DFT results

Formula  System  Functional  Remark  Disproportionation energy U_eff for 2 D^q → D^(q+1) + D^(q−1), q = +1 [eV]  Disproportionation energy U_eff for 2 D^q → D^(q+1) + D^(q−1), q = 0 [eV]  Disproportionation energy U_eff for 2 D^q → D^(q+1) + D^(q−1), q = -1 [eV]
interstitial C near the interface of SiO2 on 4H-SiC(11-20)  6.3 Å into the 4H-SiC from interface 2, bonded to 1 C + 2 Si at charge +2, bonded to 1 C + 3 Si at charge -2  TASK  one site in one model; the same calculation in HSE06 missed its lab check  0.52  0.69  0.42